Calculations on monoclinic GeN₈Si₃Sn₂ (Pm, No. 6) with DFT (PBE) yield a shortest distance from Sn to its first shell of neighbours of 1.999 Å and a longest distance from Sn to its first shell of neighbours of 2.088 Å. Calculations on monoclinic Cd₃Se₂SnTe₂ (C2/m, No. 12) with DFT (PBEsol) yield a shortest distance from Sn to its first shell of neighbours of 2.945 Å and a longest distance from Sn to its first shell of neighbours of 3.062 Å. Calculations on monoclinic PbSSeSn (Pm, No. 6) with rev-vdW-DF2 yield a shortest distance from Sn to its first shell of neighbours of 2.588 Å and a longest distance from Sn to its first shell of neighbours of 2.815 Å.